Computed values

Calculations on a neutral Br-on-Cl antisite (site 1 of 3) in Tl5RbCl5Br [Pmmm] (24-atom cell) with GGA-PBE yield an average nearest-neighbor outward relaxation at the defect site of 0.066 Å and a maximum host-atom displacement of 0.067 Å. Calculations on a neutral vacant Al site (Va_Al) (site 2 of 3) in BAl5N6 [R3, No. 146] (48-atom cell) with GGA-PBE yield an average nearest-neighbor outward relaxation at the defect site of 0.125 Å and a maximum host-atom displacement of 0.233 Å. Calculations on a neutral vacant Ge site (Va_Ge) (next to 3 Pb and 1 Si) in PbSiGe2 [R3m, No. 160] (28-atom cell) with GGA-PBEsol yield an average nearest-neighbor outward relaxation at the defect site of -0.443 Å and a maximum host-atom displacement of 0.521 Å. Calculations on a neutral Hf vacancy (site 1 of 2) in Al4Hf3C6 [R-3m] (52-atom cell) with GGA-PBEsol yield an average nearest-neighbor outward relaxation at the defect site of 0.082 Å and a maximum host-atom displacement of 0.143 Å. Calculations on neutral antisite Zn on the Pb sublattice (Zn_Pb) in PbZnPdRu [P4mm, No. 99] (32-atom cell) with GGA-PBEsol yield an average nearest-neighbor outward relaxation at the defect site of -0.063 Å and a maximum host-atom displacement of 0.120 Å. With GGA-PBEsol, we obtain for a neutral vacant Zr site (Va_Zr) (next to 2 C and 4 N) in Zr4CN3 [Pm-3m, No. 221] (32-atom cell) an average nearest-neighbor outward relaxation at the defect site of 0.076 Å and a maximum host-atom displacement of 0.077 Å. Calculations on neutral antisite Ga on the Al sublattice (Ga_Al) (4-fold site) in Al2GaInO6 [Cm, No. 8] (30-atom cell) with GGA-PBE yield an average nearest-neighbor outward relaxation at the defect site of 0.070 Å and a maximum host-atom displacement of 0.094 Å. Calculations on neutral antisite W on the Hf sublattice (W_Hf) in W4TiHf [F-43m, No. 216] (24-atom cell) with GGA-PBE yield an average nearest-neighbor outward relaxation at the defect site of -0.013 Å and a maximum host-atom displacement of 0.019 Å. Calculations on a neutral vacant Si site (Va_Si) (site 2 of 13) in GeSi13 [R3m, No. 160] (42-atom cell) with GGA-PBE yield an average nearest-neighbor outward relaxation at the defect site of -0.254 Å and a maximum host-atom displacement of 0.563 Å. Calculations on a neutral Sn vacancy in SnGe7Si2 [Cm] (40-atom cell) with r²SCAN yield an average nearest-neighbor outward relaxation at the defect site of -0.375 Å and a maximum host-atom displacement of 0.497 Å. With GGA-PBE, we obtain for neutral antisite Li on the Y sublattice (Li_Y) in monoclinic YLiO2 [P2_1/c, No. 14] (32-atom cell) an average nearest-neighbor outward relaxation at the defect site of 0.119 Å and a maximum host-atom displacement of 0.492 Å. With GGA-PBEsol, we obtain for a neutral vacant Ta site (Va_Ta) in NbTaN2 [Imm2, No. 44] (36-atom cell) an average nearest-neighbor outward relaxation at the defect site of 0.109 Å and a maximum host-atom displacement of 0.112 Å. Calculations on a neutral vacant Al site (Va_Al) (site 2 of 3) in Al3InN4 [Cm, No. 8] (32-atom cell) with GGA-PBEsol yield an average nearest-neighbor outward relaxation at the defect site of 0.281 Å and a maximum host-atom displacement of 0.343 Å. With GGA-PBE, we obtain for a neutral As vacancy (site 2 of 4) in In4AlPAs4 [Cm] (30-atom cell) an average nearest-neighbor outward relaxation at the defect site of -0.295 Å and a maximum host-atom displacement of 0.438 Å. With GGA-PBEsol, we obtain for a neutral vacant O site (Va_O) (next to 3 Ru) in Ru3TiO8 [R-3, No. 148] (24-atom cell) an average nearest-neighbor outward relaxation at the defect site of 0.058 Å and a maximum host-atom displacement of 0.200 Å. Calculations on a neutral vacant Cr site (Va_Cr) (site 3 of 3) in chromic sulfide (Cr2S3) [R-3, No. 148] (30-atom cell) with LDA yield an average nearest-neighbor outward relaxation at the defect site of -0.043 Å and a maximum host-atom displacement of 0.116 Å.